Formula	Symmetry	System	Functional	Remark	Result
the reaction Ti(CH3)2Cp2* → Ti(CH2)(CH3)Cp2* + H* on Si-terminated C54-TiSi2(111) precovered with 5.5 I per nm²	-	1.82 nm² cell	harmonic transition-state theory on r2SCAN+rVV10//rev-vdW-DF2	the same calculation in rev-vdW-DF2 missed its lab check on clean surfaces' barriers; the layer rearranges into a higher form than its reference, and a lower one may exist; may be too fast, as any rise to the separated fragments isn't counted	log10 of the reactive sticking probability at 300 °C, assuming no blocking by the layer -11.0
pre-reaction complex of the gas-phase ligand exchange HfH3F + AlH3 → HfH4 + AlH2F	-	singlet state	PW6B95-D3(BJ)//ωB97X-D3(BJ)	not checked against measurements	enthalpy change from the free reactants at 298 K -181.5 kJ/mol
NZr	Fm-3m	under uniaxial tension along [111], all other stress components relaxed	DFT-r2SCAN	-	transverse strain ε⊥ orthogonal to [1-10] and the load under an applied tensile strain of 15% -3.2 %; transverse strain ε⊥ orthogonal to [1-10] and the load under an applied tensile strain of 17.5% -3.5 %
amorphous Ga-Zn-O with Ga:Zn = 5:1	-	O atom (neighbours Ga at 1.84 Å (which has 4 O), Ga at 1.94 Å (3 O), Ga at 1.98 Å (3 O); 2.49 Å from the defect) at an O vacancy with one H 2.0 Å away (charge -1; as H on metal; the missing O was bonded to 3 Ga; the metals nearest to the vacant site are Ga at 1.2 Å, Ga at 1.5 Å, Ga at 2.9 Å, Ga at 3.3 Å and Ga at 3.5 Å)	LAK on r2SCAN geometries	such values missed their lab check; a learned potential made the glass; metals trap two of the electrons; includes a lasting rearrangement of the glass	C_Q(¹⁷O) 5.55 MHz; asymmetry parameter of the nuclear quadrupole interaction 0.46